formula	case	theory	remark	shortest bond length O-Ta [Å]	longest bond length O-Ta [Å]	bond length O-Al (to the adsorbate) [Å]
amorphous Ta2O5 with 4.7 OH per nm²	surface O atom (bonded to 2 Ta, and to Al of the adsorbate; 1.7 Å below the adsorbate-free surface's top heavy atom) beside the adsorbed product of the step O-H* + AlMe2(OiPr) → O-AlMe(OiPr)* + CH4, coverage 0.79 per nm²	r²SCAN+rVV10	one small patch, and a learned potential made the glass; the surface is metastable, as it has a lower form; the product may have lower forms	2.03	2.08	1.84